Relaxed structures from a DFT study of MoF6 adsorbed on hydroxylated wurtzite ZnO(0001), with 5.6 bridging OH per nm²

They can include metastable forms and reference structures, such as a clean host or a free molecule. Learned potentials proposed many of the starting structures, and made any amorphous part.

A slab (F6H12MoO54Zn48), relaxed in r2SCAN+rVV10 with the first 54 atoms held:
121
Lattice="11.174 0 0 -5.587 9.677 0 0 0 33" pbc="T T F"
H 0.863 1.576 5
H 6.45 1.576 5
H 0.863 4.802 5
H 6.45 4.801 5
H 0.863 8.027 5
H 6.45 8.027 5
O 0.86 1.577 5.964
O 6.447 1.577 5.964
O 3.672 3.197 5.997
O 9.259 3.197 5.997
O 0.86 4.803 5.964
O 6.447 4.803 5.964
O -1.915 6.423 5.997
O 3.672 6.423 5.997
O 0.86 8.028 5.964
O 6.447 8.029 5.964
O -1.915 9.648 5.997
O 3.672 9.649 5.997
Zn 4.475 1.585 6.592
Zn 10.062 1.585 6.592
Zn 1.898 3.19 6.626
Zn 7.486 3.19 6.626
Zn -1.112 4.81 6.592
Zn 4.475 4.81 6.592
Zn -3.688 6.416 6.626
Zn 1.899 6.416 6.626
Zn -1.112 8.036 6.592
Zn 4.475 8.036 6.592
Zn -3.688 9.642 6.626
Zn 1.898 9.642 6.626
O 4.606 1.587 8.586
O 10.193 1.587 8.586
O 1.752 3.179 8.559
O 7.339 3.179 8.559
O -0.981 4.812 8.586
O 4.606 4.812 8.586
O 1.752 6.405 8.559
O 7.339 6.405 8.559
O -0.981 8.038 8.586
O 4.606 8.038 8.586
O -3.836 9.63 8.559
O 1.752 9.63 8.559
Zn 3.638 3.2 9.166
Zn 9.225 3.2 9.166
Zn -1.949 6.425 9.166
Zn 3.638 6.425 9.166
Zn -1.949 9.651 9.166
Zn 3.638 9.651 9.166
Zn 0.864 1.565 9.272
Zn 6.451 1.565 9.272
Zn 0.864 4.791 9.272
Zn 6.451 4.79 9.272
Zn 0.864 8.016 9.272
Zn 6.451 8.016 9.272
O 9.211 3.172 11.114
O -1.984 6.389 11.126
O 3.613 6.439 11.132
O -1.989 9.625 11.145
O 3.578 9.675 11.133
O 6.41 1.519 11.185
O 3.615 3.219 11.151
O 0.901 4.825 11.235
O 6.447 4.814 11.201
O 0.858 8.019 11.22
O 6.477 8.011 11.236
O 0.904 1.584 11.288
Zn -1.019 4.791 11.72
Zn 4.551 8.065 11.697
Zn 4.539 1.577 11.752
Zn 10.139 1.575 11.752
Zn 7.342 3.148 11.761
Zn 4.566 4.838 11.765
Zn -1.037 8 11.751
Zn 1.82 3.243 11.928
Zn 7.394 6.38 11.93
Zn 1.81 6.456 11.939
Zn -3.78 9.6 11.926
Zn 1.752 9.633 11.944
O -0.998 4.674 13.642
O 4.562 8.178 13.617
O 4.438 1.584 13.677
O 10.193 1.584 13.728
O 7.289 3.052 13.66
O 4.581 4.906 13.709
O -1.132 7.926 13.676
O 7.386 6.323 13.921
O 1.87 6.505 13.922
O 1.717 9.621 13.904
O 1.821 3.285 14.021
O -3.815 9.582 14.013
Zn 0.861 1.613 14.182
Zn 9.129 3.151 14.273
Zn 9.168 0.034 14.372
Zn 3.79 3.262 14.397
Zn 3.771 6.542 14.379
Zn 6.328 7.896 14.418
Zn -1.85 9.592 14.374
Zn 6.444 4.626 14.48
Zn 0.756 4.942 14.477
Zn -1.875 6.249 14.468
Zn 6.283 1.569 14.636
Zn 0.644 8.03 14.615
O 5.419 3.251 15.674
O -0.188 6.323 15.687
O -0.293 9.611 15.712
F 8.338 4.553 15.807
O 5.107 7.041 15.877
F 8.294 2.12 15.97
O 4.352 9.509 16.214
O -0.674 3.256 16.314
H 4.579 8.569 16.427
H 5.423 6.422 16.543
H 5.598 3.26 16.623
H -0.382 6.15 16.618
H -0.382 9.595 16.669
H 9.592 0.338 16.977
Mo 9.195 3.365 17.419
F -1.809 5.208 17.827
F 7.357 3.486 17.904
F 9.169 1.553 18.071
F -1.02 3.395 19.009

A slab (F6H12MoO54Zn48), relaxed in r2SCAN+rVV10 with the first 54 atoms held:
121
Lattice="11.174 0 0 -5.587 9.677 0 0 0 33" pbc="T T F"
H 0.863 1.576 5
H 6.45 1.576 5
H 0.863 4.802 5
H 6.45 4.801 5
H 0.863 8.027 5
H 6.45 8.027 5
O 0.86 1.577 5.964
O 6.447 1.577 5.964
O 3.672 3.197 5.997
O 9.259 3.197 5.997
O 0.86 4.803 5.964
O 6.447 4.803 5.964
O -1.915 6.423 5.997
O 3.672 6.423 5.997
O 0.86 8.028 5.964
O 6.447 8.029 5.964
O -1.915 9.648 5.997
O 3.672 9.649 5.997
Zn 4.475 1.585 6.592
Zn 10.062 1.585 6.592
Zn 1.898 3.19 6.626
Zn 7.486 3.19 6.626
Zn -1.112 4.81 6.592
Zn 4.475 4.81 6.592
Zn -3.688 6.416 6.626
Zn 1.899 6.416 6.626
Zn -1.112 8.036 6.592
Zn 4.475 8.036 6.592
Zn -3.688 9.642 6.626
Zn 1.898 9.642 6.626
O 4.606 1.587 8.586
O 10.193 1.587 8.586
O 1.752 3.179 8.559
O 7.339 3.179 8.559
O -0.981 4.812 8.586
O 4.606 4.812 8.586
O 1.752 6.405 8.559
O 7.339 6.405 8.559
O -0.981 8.038 8.586
O 4.606 8.038 8.586
O -3.836 9.63 8.559
O 1.752 9.63 8.559
Zn 3.638 3.2 9.166
Zn 9.225 3.2 9.166
Zn -1.949 6.425 9.166
Zn 3.638 6.425 9.166
Zn -1.949 9.651 9.166
Zn 3.638 9.651 9.166
Zn 0.864 1.565 9.272
Zn 6.451 1.565 9.272
Zn 0.864 4.791 9.272
Zn 6.451 4.79 9.272
Zn 0.864 8.016 9.272
Zn 6.451 8.016 9.272
O 3.606 3.177 11.118
O 9.191 3.224 11.134
O 3.586 6.419 11.127
O 3.601 9.664 11.114
O 0.879 1.547 11.22
O 6.486 1.611 11.212
O 0.878 4.766 11.241
O 6.462 4.798 11.214
O -2.002 6.444 11.15
O 0.881 8.008 11.249
O 6.441 8.036 11.219
O -1.983 9.623 11.155
Zn 4.582 1.574 11.694
Zn 10.141 1.598 11.703
Zn -1.038 4.832 11.724
Zn 4.557 4.8 11.69
Zn 4.535 8.044 11.711
Zn -1.02 8.026 11.772
Zn 1.809 3.136 11.909
Zn 1.792 6.377 11.923
Zn 7.328 6.42 11.917
Zn -3.812 9.622 11.95
Zn 1.792 9.67 11.886
Zn 7.386 3.214 11.963
O 4.61 1.55 13.617
O 10.115 1.644 13.626
O 4.497 4.798 13.605
O 4.437 8.067 13.632
O -1.025 4.928 13.677
O 7.376 0.023 13.849
O -0.97 8.013 13.766
O 1.859 3.059 13.9
O 7.438 3.295 13.947
O 7.269 6.448 13.888
O -3.789 9.599 13.949
O 1.777 6.302 13.964
Zn 3.718 6.41 14.341
Zn -2.021 6.465 14.297
Zn -1.883 9.664 14.27
Zn 9.257 0.043 14.369
Zn 3.754 3.152 14.354
Zn -1.842 3.265 14.366
Zn 0.778 4.637 14.4
Zn 0.895 8.04 14.355
Zn 0.677 1.532 14.588
Zn 6.354 1.697 14.595
Zn 6.227 4.829 14.594
Zn 6.192 8.05 14.588
O 10.852 0.016 15.684
O -0.209 3.297 15.663
O 5.27 3.268 15.679
O 5.282 6.454 15.71
F 4.988 0.27 15.888
F 7.186 1.066 16.352
O -2.009 6.51 16.36
O 1.104 8.126 16.355
H 10.689 0.05 16.632
H 5.241 3.013 16.608
H -0.3 3.407 16.614
H 5.087 6.448 16.653
H -2.862 6.344 16.775
H -1.619 7.287 16.853
Mo 0.641 9.341 17.503
F -1.149 8.517 17.663
F 5.42 1.233 18.172
F 2.342 9.642 18.226
F 0.641 8.395 19.099

A slab (F6H12MoO54Zn48), relaxed in r2SCAN+rVV10 with the first 54 atoms held:
121
Lattice="11.174 0 0 -5.587 9.677 0 0 0 33" pbc="T T F"
H 0.863 1.576 5
H 6.45 1.576 5
H 0.863 4.802 5
H 6.45 4.801 5
H 0.863 8.027 5
H 6.45 8.027 5
O 0.86 1.577 5.964
O 6.447 1.577 5.964
O 3.672 3.197 5.997
O 9.259 3.197 5.997
O 0.86 4.803 5.964
O 6.447 4.803 5.964
O -1.915 6.423 5.997
O 3.672 6.423 5.997
O 0.86 8.028 5.964
O 6.447 8.029 5.964
O -1.915 9.648 5.997
O 3.672 9.649 5.997
Zn 4.475 1.585 6.592
Zn 10.062 1.585 6.592
Zn 1.898 3.19 6.626
Zn 7.486 3.19 6.626
Zn -1.112 4.81 6.592
Zn 4.475 4.81 6.592
Zn -3.688 6.416 6.626
Zn 1.899 6.416 6.626
Zn -1.112 8.036 6.592
Zn 4.475 8.036 6.592
Zn -3.688 9.642 6.626
Zn 1.898 9.642 6.626
O 4.606 1.587 8.586
O 10.193 1.587 8.586
O 1.752 3.179 8.559
O 7.339 3.179 8.559
O -0.981 4.812 8.586
O 4.606 4.812 8.586
O 1.752 6.405 8.559
O 7.339 6.405 8.559
O -0.981 8.038 8.586
O 4.606 8.038 8.586
O -3.836 9.63 8.559
O 1.752 9.63 8.559
Zn 3.638 3.2 9.166
Zn 9.225 3.2 9.166
Zn -1.949 6.425 9.166
Zn 3.638 6.425 9.166
Zn -1.949 9.651 9.166
Zn 3.638 9.651 9.166
Zn 0.864 1.565 9.272
Zn 6.451 1.565 9.272
Zn 0.864 4.791 9.272
Zn 6.451 4.79 9.272
Zn 0.864 8.016 9.272
Zn 6.451 8.016 9.272
O 3.569 3.193 11.144
O 9.164 3.192 11.127
O -1.993 6.403 11.13
O 3.606 6.435 11.125
O -1.98 9.627 11.125
O 3.593 9.659 11.13
O 6.445 1.546 11.211
O 0.897 1.574 11.247
O 0.896 4.802 11.247
O 6.445 4.83 11.21
O 0.891 8.044 11.223
O 6.477 8.008 11.223
Zn 4.545 1.577 11.708
Zn 10.148 1.585 11.692
Zn -1.028 4.8 11.693
Zn 4.545 4.809 11.707
Zn -1.019 8.012 11.7
Zn 4.567 8.05 11.701
Zn 7.308 3.188 11.857
Zn 1.803 6.445 11.915
Zn -3.783 9.608 11.913
Zn 1.777 3.189 11.983
Zn 7.381 6.403 11.973
Zn 1.793 9.649 11.973
O 4.491 1.572 13.633
O 10.155 1.653 13.634
O -1.025 4.721 13.635
O 4.491 4.812 13.633
O -1.022 7.959 13.626
O 4.564 8.1 13.627
O 7.25 3.192 13.811
O 1.85 6.491 13.91
O -3.736 9.565 13.908
O 7.422 6.381 13.961
O 1.834 9.676 13.961
O 1.734 3.191 14.077
Zn 9.123 3.185 14.136
Zn 3.755 6.472 14.312
Zn -1.829 9.588 14.311
Zn 9.328 0.033 14.387
Zn 0.755 1.463 14.448
Zn 3.708 3.192 14.363
Zn -1.844 6.348 14.387
Zn 0.749 4.917 14.452
Zn 6.265 1.591 14.603
Zn 6.263 4.791 14.601
Zn 6.307 7.994 14.571
Zn 0.718 8.062 14.574
O 10.971 0.07 15.671
O 5.297 3.192 15.692
O -0.209 6.307 15.671
O 5.315 6.456 15.685
O -0.271 9.603 15.685
F 8.465 1.967 16.168
F -0.602 3.212 16.236
F 8.465 4.433 16.201
H 10.812 0.296 16.594
H -0.388 6.041 16.582
H 5.211 6.488 16.64
H -0.376 9.571 16.64
H 5.306 3.192 16.653
Mo 9.134 3.195 17.537
F 7.318 3.187 17.917
F 10.039 1.628 17.982
O -1.116 4.799 18.005
H -1.097 4.869 18.968
F 9.093 3.192 19.424

A slab (H12O54Zn48), relaxed in r2SCAN+rVV10 with the first 54 atoms held:
114
Lattice="11.174 0 0 -5.587 9.677 0 0 0 29" pbc="T T F"
H 0.863 1.576 5
H 6.45 1.576 5
H 0.863 4.802 5
H 6.45 4.801 5
H 0.863 8.027 5
H 6.45 8.027 5
O 0.86 1.577 5.964
O 6.447 1.577 5.964
O 3.672 3.197 5.997
O 9.259 3.197 5.997
O 0.86 4.803 5.964
O 6.447 4.803 5.964
O -1.915 6.423 5.997
O 3.672 6.423 5.997
O 0.86 8.028 5.964
O 6.447 8.029 5.964
O -1.915 9.648 5.997
O 3.672 9.649 5.997
Zn 4.475 1.585 6.592
Zn 10.062 1.585 6.592
Zn 1.898 3.19 6.626
Zn 7.486 3.19 6.626
Zn -1.112 4.81 6.592
Zn 4.475 4.81 6.592
Zn -3.688 6.416 6.626
Zn 1.899 6.416 6.626
Zn -1.112 8.036 6.592
Zn 4.475 8.036 6.592
Zn -3.688 9.642 6.626
Zn 1.898 9.642 6.626
O 4.606 1.587 8.586
O 10.193 1.587 8.586
O 1.752 3.179 8.559
O 7.339 3.179 8.559
O -0.981 4.812 8.586
O 4.606 4.812 8.586
O 1.752 6.405 8.559
O 7.339 6.405 8.559
O -0.981 8.038 8.586
O 4.606 8.038 8.586
O -3.836 9.63 8.559
O 1.752 9.63 8.559
Zn 3.638 3.2 9.166
Zn 9.225 3.2 9.166
Zn -1.949 6.425 9.166
Zn 3.638 6.425 9.166
Zn -1.949 9.651 9.166
Zn 3.638 9.651 9.166
Zn 0.864 1.565 9.272
Zn 6.451 1.565 9.272
Zn 0.864 4.791 9.272
Zn 6.451 4.79 9.272
Zn 0.864 8.016 9.272
Zn 6.451 8.016 9.272
O 3.631 3.232 11.125
O 9.208 3.183 11.113
O -2.004 6.415 11.127
O 3.573 6.424 11.138
O -2.025 9.658 11.145
O 3.56 9.653 11.114
O 0.905 1.588 11.231
O 6.453 1.573 11.216
O 0.882 4.818 11.215
O 0.851 7.985 11.224
O 6.486 4.77 11.25
O 6.482 8.03 11.255
Zn 4.542 8.046 11.648
Zn 4.545 1.593 11.695
Zn 10.157 1.571 11.689
Zn -1.02 4.802 11.707
Zn 4.568 4.845 11.726
Zn -1.054 8.037 11.702
Zn 7.427 3.136 11.928
Zn 1.813 3.227 11.905
Zn 7.381 6.393 11.926
Zn 1.731 9.612 11.889
Zn 1.768 6.399 12.011
Zn -3.822 9.665 11.987
O 10.166 1.479 13.602
O 4.512 1.625 13.625
O -1.086 4.803 13.614
O -1.156 8.059 13.629
O 4.53 8.116 13.573
O 4.625 4.954 13.683
O 7.506 3.053 13.925
O 1.927 3.295 13.862
O 1.66 9.582 13.867
O 1.791 6.413 14.006
O 7.358 6.352 13.989
O 1.711 0.011 14.079
Zn 3.546 9.673 14.191
Zn 3.785 3.294 14.315
Zn -1.872 6.397 14.332
Zn 3.679 0.02 14.353
Zn 6.428 4.632 14.374
Zn 3.701 6.534 14.36
Zn 6.297 7.977 14.396
Zn 0.756 1.79 14.501
Zn -1.739 3.128 14.454
Zn 6.263 1.53 14.553
Zn 0.611 7.992 14.581
Zn 0.624 4.717 14.701
O -0.174 3.085 15.648
O 5.253 0.009 15.707
O 5.394 3.289 15.661
O -0.341 6.439 15.711
O 5.032 7.252 15.906
O 3.94 9.615 16.245
H 4.435 8.744 16.327
H 10.116 0.671 16.479
H 5.319 3.306 16.619
H 5.339 6.691 16.624
H 5.159 0.025 16.663
H -0.459 6.414 16.664
